DFT results

PBEsol gives ordered TlGaSeTe$_{0.5}$S$_{0.5}$ (space group No. 42) (remark: doubtful: the cell and its end members may not have kept one structure) an energy relative to the composition-weighted average of TlGaSeTe and TlGaSeS in their Fmmm forms of 9.207 meV atom⁻¹.